Calculated properties

We ran r2SCAN+SOC on a tetragonal Ta₂NbRu₂Cu(110) slab (P4mm) (6.4 Å film) and found that its density of states within about 0.2 eV of the Fermi level is 0.617 states/eV per atom.
When a rhombohedral Zr₂AlC(112̄0) slab (R3̄m) (4.9 Å film) is calculated with HSEsol (remark: doubtful: it includes the strain energy of another functional's geometry), the surface energy is 2.45 J/m2.
When a neutral Nb vacancy in orthorhombic TiNbZnSn (Pmmm) (32-atom cell) is calculated with r2SCAN meta-GGA, the density of states within about 0.4 eV of the Fermi level is 0.513 states/eV per atom.
We ran DFT (PBEsol) on Tl2CdTiO4 (I-4) and found that its median energy of the optical transitions is 5.499 eV.
When a neutral Sb vacancy (site 1 of 7) in triclinic InGa₆Sb₇ (P1) (28-atom cell) is calculated with r2SCAN meta-GGA, the mean outward shift of the defect site's first shell of neighbours is -0.309 Å and the largest shift of a host atom is 1.081 Å.
We ran BEEF-vdW on Ti substituting for Sc in NiAs-type ScTe (P63/mmc) (1 in 18) and found that its substitution energy is 1.16 eV.
When monoclinic SbAsSSe₂ (Cm) is calculated with r2SCAN+D4, the hole mass (harmonic mean over directions) is 0.547 m_e, the median energy of the optical transitions is 2.716 eV and the energy of mixing from Sb2SSe2 and As2SSe2 in the R-3m structure is -2.334 meV/atom.
When a neutral Nb vacancy (site 1 of 3) in trigonal NbVC (P3m1) (36-atom cell) is calculated with optB88-vdW, the density of states within about 0.4 eV of the Fermi level is 0.679 states/eV per atom.
When orthorhombic MgHf₃Pt₂ (Pmc2₁) is calculated with MACE-MPA-0 (machine-learned potential), the lowest optical phonon at the zone centre (negative if imaginary) is 47.32 cm⁻¹.
We ran MGGAC on a hexagonal Au₂Ga₂Sb(0001) slab (P6₃/mmc) (6.4 Å film) and found that its density of states within about 0.2 eV of the Fermi level is 0.344 states/eV per atom.
When a tetragonal ordered Mg₀.₅Cd₀.₅S₀.₅Se₀.₅(110) slab (P4/mmm) (8.2 Å film) is calculated with PET-OMAD-S (machine-learned potential), the surface energy is 0.31 J/m2.
When orthorhombic Nb₄SiC₂ (Cmcm) is calculated with mBEEF, the density of states within about 0.4 eV of the Fermi level is 0.393 states/eV per atom.
When a Pb dopant on a Ge site in L12 Fe₃Ge (1 in 8) is calculated with DFT (PBEsol), the density of states within about 0.4 eV of the Fermi level is 0.944 states/eV per atom, the spin polarisation near the Fermi level is -52.95 %, the net spin moment of the cell is 50.13 μB and the largest spin moment on one atom is 2.164 μB.
When a neutral vanadium vacancy in cubic ZrV₄W (F4̄3m) (24-atom cell) is calculated with r2SCAN meta-GGA, the density of states within about 0.4 eV of the Fermi level is 1.128 states/eV per atom.
We ran MN15-L on a neutral Cd vacancy (site 5 of 5) in trigonal MgCd₅Se₂Te₄ (P3m1) (36-atom cell) (remark: doubtful: the moment doesn't fit the electron count, so bands are partly filled on this k-mesh) and found that its net spin moment of the cell is 1.779 μB and its largest spin moment on one atom is 0.319 μB.
We ran BEEF-vdW on a monoclinic V₉Ir(010) slab (C2/m) (8.4 Å film) and found that its work function is 4.85 eV.